{"compound": "hydroxylated w-ZnO(10-10) (3.0 terminal OH, 3.0 bridging OH and 3.0 H₂O per nm²)", "system": "reaction O-H* + AlMe2(OiPr) → O-AlMe(OiPr)* + CH4 (first ligand exchange), lateral cell area of 1.34 nm²", "method": "r2SCAN+rVV10", "remark": "this method missed its lab check on barriers", "barrier height referenced to the adsorbed state [eV]": 0.80, "saddle-point energy relative to the separated reactants [eV]": -1.43, "Ea,rev (from adsorbed products) [eV]": 0.72}
{"compound": "amorphous phase of TiSi₂O₆", "system": "reaction Ti-O + NH3 → Ti-NH2 + H-O of one molecule with one Ti-O bond, local geometry of one 1.82 Å bond selected for an energetically low transition state: target Ti linked to 6 O, outgoing O to 1 Si and 1 Ti at 140° relative to the reacting bond", "method": "r2SCAN on r2SCAN+rVV10 geometries", "remark": "barely checked against measurements; a learned potential made the glass; other bonds change too; probably about 0.2 eV too low, to judge by coupled cluster on molecules; the search is unsure in glasses with a metal; includes the molecule's move from another atom, where it may react more easily; the attacked bond doesn't fully break", "E_act with respect to the molecule's most favorable state next to the bond [eV]": 1.16}
{"compound": "LiF(100)", "system": "ligand transfer F* + BF2Cl → Cl* + BF3, which hands Cl to a top Li atom (originally bonded to 5 F), 1.18 nm² cell", "method": "ωB97M-V//r2SCAN+rVV10", "remark": "r2SCAN+rVV10 missed its lab check on barriers; a lower path may exist; the saddle may be that of another motion", "E(TS) − E(adsorbed state) [eV]": 1.77, "transition-state energy vs. reactants at infinite separation [eV]": 0.84, "reverse activation barrier relative to the adsorbed products [eV]": 0.48}
{"compound": "(0001)-oriented β-Si₃N₄ with a mixed surface termination of F (6.0 per nm²) and NH (6.0 per nm²)", "system": "ligand transfer F* + AlCl3 → Cl* + AlFCl2, which hands Cl to a top Si atom (originally bonded to 3 N and 1 F), A = 1.50 nm² per surface cell", "method": "r2SCAN+rVV10", "remark": "this method missed its lab check on barriers; a higher saddle may lie on the way; the saddle covers only part of the step; the saddle may be that of another motion", "E(TS) − E(adsorbed state) [eV]": 1.00, "transition-state energy vs. reactants at infinite separation [eV]": -0.05, "reverse activation barrier relative to the adsorbed products [eV]": 0.67, "overall activation barrier including product desorption (maximum energy increase from any state to a subsequent one) [eV]": 1.47}
{"compound": "(0001) surface of α-quartz SiO₂ with 9.7 F per nm²", "system": "etch step (*O)2SiF2 + CF3(g) → (*O)SiF2(CF3) + *O• (CF3• breaking the Si-O back bond, from the Si side), A = 1.44 nm² per surface cell", "method": "ωB97M-V//r2SCAN+rVV10 with a CCSD(T) cluster correction", "remark": "this method missed its lab check on barriers; semilocal DFT tends to lower or remove radicals' barriers", "E(TS) − E(adsorbed state) [eV]": 3.08, "transition-state energy vs. reactants at infinite separation [eV]": 2.93, "reverse barrier [eV]": 0.31, "Ea,overall (largest rise from any state to a later one) [eV]": 3.08}
{"compound": "H-covered Ge(001)-2×1", "system": "reaction Ga(CH3)3(g) + H* → Ga(CH3)2* + CH4(g) (exchange with a surface group; the two bonds swap partners) at a surface Ge atom, 2.56 nm² cell", "method": "ωB97M-V//r2SCAN+rVV10 with a CCSD(T) cluster correction", "remark": "not checked against measurements", "barrier height referenced to the adsorbed state [eV]": 1.11, "saddle-point energy relative to the separated reactants [eV]": 0.60, "Ea,rev (from adsorbed products) [eV]": 1.96, "effective energy barrier including the desorption step (largest climb from any state to any later state) [eV]": 1.11}
{"compound": "α-Al₂O₃(0001) bearing 15.3 bridging OH per nm² (hydroxylated)", "system": "reaction O-H* + In(NMe2)3 → O-In(NMe2)2* + HNMe2 (first ligand exchange), lateral cell size 1.37 nm²", "method": "HSE06-D3(BJ)//r2SCAN+rVV10", "remark": "r2SCAN+rVV10 missed its lab check on barriers; a barrierless path may exist", "E_act (adsorbed reactants → TS) [eV]": 0.51, "relative energy of the TS (separated reactants = 0) [eV]": -2.04, "activation barrier for the reverse reaction, starting from the adsorbed products [eV]": 0.69, "overall Ea (max. rise from any state to a later state, incl. desorption) [eV]": 0.91}
{"compound": "InF₃(01-12) slab", "system": "ligand transfer F* + Ga(CH3)3 → CH3* + GaF(CH3)2, which hands CH3 to a top In atom (originally bonded to 6 F), A = 1.17 nm² per surface cell", "method": "HSE06-D3(BJ)//r2SCAN+rVV10", "remark": "r2SCAN+rVV10 missed its lab check on barriers; a higher saddle may lie on the way; a ligand has nearly transferred in the adsorbed state; the barrier may be largely the molecule's release from another site; the saddle may be that of another motion", "E(TS) − E(adsorbed state) [eV]": 0.77}